formula	space group	functional	remark	bulk modulus [GPa]	experiment
ZrGeO4	P4/nbm	HISS	-	259	ZrGeO4 (I41/a): bulk modulus 238 GPa
Cs2KInBr4	I4/mmm	PET-OMAD-S (machine-learned potential)	-	15	-
HfTi3Al2	P-3m1	HSE	-	124	-
Cs₄H₃Br	Pmmm	GGA-PBEsol	-	11	-
Fe4CoPd2Ni	P4mm	EAM (force field)	doubtful: it relaxed to a cell whose proportions differ from the given one's by over 8%	162	-
Sr₂Y₂Au₂SeS₅	Pm	PET-OMAD-S (machine-learned potential)	-	55	-
V₂CSn MAX phase	-	PET-MAD-S 1.6 (machine-learned potential)	-	148	-
TaNb₂VN₄	P-6m2	MACE-MPA-0 (machine-learned potential)	-	340	-
MoPd5	P-62m	GGA-PBEsol	-	230	-
Rh2Ir3Pt3	C222	MACE-MPA-0 (machine-learned potential)	-	316	-
CsPbI₂Br	Cmc2₁	r²SCAN	-	15	-
LaRhGe	P6₃/mmc	GGA-PBEsol	-	102	-
Zr₃CoAl₃Sn₂	P-62m	MACE-MPA-0 (machine-learned potential)	-	99	-
CaZnGa3	I4mm	GGA-PBEsol	-	63	-
Ca₃AgIn₂	P4/mmm	GGA-PBEsol	-	40	-
Y2Fe2In	P2/m	r²SCAN	-	84	-